BaAg3Al2 intermetallic (P6/mmm)
functional: r2SCAN+rVV10
computed band gap: 0.00 eV

Ag2MgSiTe4 (I-42m)
functional: r2SCANh
computed band gap: 1.52 eV

Sn2Te3 (R-3m)
functional: rev-vdW-DF2
computed band gap: 0.00 eV

CuCd2GaS4 (Cm)
functional: hybrid DFT (HSE06)
computed band gap: 1.14 eV

Ba2Ag2Se3 (C2/m)
functional: hybrid DFT (HSE06)
computed band gap: 1.82 eV

zircon-type lutetium orthovanadate (I4_1/amd)
functional: hybrid DFT (HSE06)
computed band gap: 4.48 eV
experimental value: band gap 3.8 eV (single crystal)

Cd5SeS4 (R3m)
functional: G0W0 with spin-orbit coupling
computed band gap: 1.89 eV

SrSnGeO5 (C2/c)
functional: DD-r2SCANH with spin-orbit coupling
computed band gap: 5.95 eV

La3InC (Pm-3m)
functional: DFT (r2SCAN)
computed band gap: 0.00 eV

Sc2SeS2 (Immm)
functional: hybrid DFT (HSE06)
computed band gap: 2.14 eV

copper beryllium gallium selenide CuBeGaSe3 (Cc)
functional: DD-RSH-CAM with spin-orbit coupling
computed band gap: 2.32 eV

scandium magnesium nickel germanide ScMgNi2Ge2 (P2_1/m), no spin
functional: DFT (r2SCAN)
computed band gap: 0.00 eV